Calculated properties

| Formula | Space group | Case | Method | Remark | Result |
|---|---|---|---|---|---|
| amorphous Sb38S62 | - | - | r2SCAN with HSE06's shift | - | computed Tauc gap 2.031 eV; refractive index at 1550 nm 2.620 |
| ordered BaHf0.5Ti0.5O3 | P4mm, no. 99 | Hf antisite on the Ba site, under the most favorable growth conditions for the defect | r2SCAN with HSE06 band edges | further charges may be stable | formation energy with Fermi level in mid gap -0.03 eV |
| PbFI/lead iodide van der Waals heterostructure | - | - | HSE06 with a spin-orbit shift | - | computed lower sheet's gap 2.450 eV; computed upper sheet's gap 2.692 eV |
| Ba4AuSn | C2/c, no. 15 | 197Au Mössbauer spectroscopy | r²SCAN | - | quadrupole splitting (Au) 3.14 mm/s; field gradient Vzz (Au) 28.2 ×10²¹ V/m²; field gradient's asymmetry (Au) 0.56 |
| Ca3Ir2B | C2/c, no. 15 | - | r²SCAN | - | daylight through a 10 nm film 40 % |
| stannite-type Cu2FeGeS4 | - | neutral Ge vacancy defect, under germanium-rich conditions | r²SCAN | ends as Fe on Ge's site beside a vacancy of Fe | formation energy 1.56 eV |
| Mg5RhIr2 | Pbam, no. 55 | 193Ir Mössbauer spectroscopy | r²SCAN | - | quadrupole splitting (Ir) 1.75 mm/s; field gradient Vzz (Ir) 10.4 ×10²¹ V/m²; field gradient's asymmetry (Ir) 0.73 |
| Y2Fe2Rh2IrB4 | Fmmm | - | r²SCAN | - | field gradient Vzz (Ir) 22.5 ×10²¹ V/m²; field gradient's asymmetry (Ir) 0.02; quadrupole coupling size (Ir) 443 MHz; highest NQR line (Ir) 222 MHz |
| TiNi2Pt9 | P4/mmm, no. 123 | - | r²SCAN | - | states at Fermi level with spin-orbit coupling 0.96 per eV per atom |
| WMo3Se8 | P-6m2 | - | r2SCAN + SOC | The undoped crystal's own electrons and holes change the coefficient by 10 μV/K or more up to 10¹⁸ per cm³ at 900 K, and the second set's often at heavier doping and lower temperature too. Those values hang on the gap, and on giving electrons and holes the same relaxation time. r2SCAN usually makes a gap too narrow | undoped conductivity over relaxation time (c, 600 K) 0.00025 ×10¹⁸ per Ω m s |
| Sr2RhAu3Sn4 | P-4m2 | - | r²SCAN | - | field gradient Vzz (Rh) 0.52 ×10²¹ V/m² |
| LaEu2PdPt2Pb3 | Amm2, no. 38 | - | r²SCAN | - | field gradient Vzz (La) 4.77 ×10²¹ V/m²; field gradient's asymmetry (Eu) 0.13 |
| Sb4Se3 | R-3m | holes | r2SCAN + SOC | The undoped crystal's own electrons and holes change the coefficient by 10 μV/K or more up to 10²⁰ per cm³ at 300 K, up to 10²⁰ at 600 K and up to 10²⁰ at 900 K, and the second set's often at heavier doping and lower temperature too. Those values, of which some even have their sign reversed, hang on the overlap, and on giving electrons and holes the same relaxation time. r2SCAN can close a real gap. HSE06 gives these bands no gap | Seebeck coefficient at 900 K (doping 1e+18 per cm³) -7 μV/K; Seebeck coefficient at 900 K (doping 1e+19 per cm³) -6 μV/K; Seebeck coefficient at 900 K (doping 1e+20 per cm³) 0 μV/K |
| tetragonal strontium hafnate | I4/mcm, no. 140 | substitutional Nb impurity at the Hf site | r2SCAN with HSE06 band edges | further charges may be stable; The perfect crystal gains by a distortion that a defect or a carrier set off in another calculation, so it is probably unstable at 0 K, and these numbers are for the undistorted form | emission width at 300 K (hole capture at charge 0) 0.72 eV |
| Cu2CdSnTeSe3 | Cm, no. 8 | substitutional Mn impurity at the Sn site, under the most favorable growth conditions for the defect | r2SCAN+rVV10 with HSE06 band edges | further charges may be stable | formation energy with Fermi level at valence band top (charge 0) 1.03 eV |
| amorphous Si–O (33.3 at.% Si and 66.7 at.% O) | - | substitutional I impurity at the O site, mean across sites | HSE | this method missed its lab check; a learned potential made the glass; HSE06 spreads holes too much in silica | vertical level above valence band (charge +1 to 0) 7.07 eV; vertical level below conduction band (charge +1 to 0) 0.43 eV; vertical level above valence band (charge -1 to 0) 3.06 eV; vertical level below conduction band (charge -1 to 0) 4.43 eV |
| copper tungsten sulfide/hafnium nitride bromide van der Waals heterostructure | - | - | r2SCAN+rVV10 | - | interface dipole 0.059 eV |
| Ba3Au | P4/mmm, no. 123 | 197Au Mössbauer spectroscopy | r²SCAN | - | quadrupole splitting (Au) -0.15 mm/s; field gradient Vzz (Au) -1.38 ×10²¹ V/m²; field gradient's asymmetry (Au) 0.00 |
| Cr5Ir | P4/mmm | - | r²SCAN | may be wrong, to judge by measurements | spin wave stiffness 2740 meV Å²; exchange stiffness 42 pJ/m |
| K3BiF7 | Cm, no. 8 | - | r2SCAN shifted to the HSE06 gap | - | refractive index at long wavelengths 1.59; electronic permittivity 2.54; refractive index at 589 nm 1.48; birefringence at long wavelengths 0.078; birefringence at 589 nm 0.010; onset of direct absorption at 1 per μm 1.51 eV |
| SrCaAl | Cmcm, no. 63 | - | r²SCAN | - | field gradient Vzz (Sr) -4.04 ×10²¹ V/m²; field gradient's asymmetry (Sr) 0.22; quadrupole coupling size (Sr) 29.8 MHz; highest NQR line (Sr) 4.94 MHz; field gradient Vzz (Ca) 1.56 ×10²¹ V/m²; field gradient's asymmetry (Ca) 0.31 |
| Sc2Ni3IrSi4 | P-4m2 | - | r²SCAN | - | field gradient Vzz (Ir) -5.36 ×10²¹ V/m²; field gradient's asymmetry (Ir) 0.00 |
| EuIr4In2Ge4 | I-42m | - | r²SCAN | - | field gradient Vzz (Ir) -15.7 ×10²¹ V/m²; field gradient's asymmetry (Ir) 0.18 |
| rhodium sulfate | R-3, no. 148 | temp. 600 K | r²SCAN | - | frequency below which heat is carried in 100 nm grains (90%) 211 cm-1 |
| BaCa2BiAs | P4mm, no. 99 | electrons in the conduction band | HSE06 + SOC | - | Seebeck coefficient at 900 K (doping 1e+18 per cm³) -490 μV/K; Seebeck coefficient at 900 K (doping 1e+19 per cm³) -301 μV/K; Seebeck coefficient at 900 K (doping 1e+20 per cm³) -164 μV/K |
| LaRu2IrB2 | Cmmm, no. 65 | - | r²SCAN | - | field gradient Vzz (B) 0.13 ×10²¹ V/m²; field gradient's asymmetry (B) 0.86; quadrupole coupling size (B) 0.131 MHz |
| AuScS2 | R3m, no. 160 | 197Au Mössbauer spectroscopy | r²SCAN | - | quadrupole splitting (Au) -2.37 mm/s; field gradient Vzz (Au) -22.4 ×10²¹ V/m²; field gradient's asymmetry (Au) 0.00 |
| Ti6Pt7Al16 | Fm-3m | - | r²SCAN | - | lowest plasmon 17.61 eV |
| beta-magnesium pyrovanadate | - | substitutional Si impurity at the vanadium site, 2i site at (0.36, 0.29, 0.86), under the growth conditions most favorable for the defect | r2SCAN with HSE06 band edges | - | formation energy with Fermi level in mid gap 1.18 eV |
| RhPd2Pt5 | Fmmm, no. 69 | - | r²SCAN | - | field gradient's asymmetry (Rh) 0.73; field gradient's asymmetry (Pd) 0.57 |
| MnV2S4 | C2/m | - | r2SCAN + SOC | - | orbital moments (spins along [−0.06 0 1], Mn) 0.007 μB; orbital moments (spins along [−0.06 0 1], V) -0.023 μB; orbital moments (spins along b, Mn) 0.007 μB |
| stibiocolumbite (NbSbO4) | - | substitutional W impurity at the Nb site | r2SCAN with HSE06 band edges | further charges may be stable | transition level below conduction band (+1/0) 0.69 eV |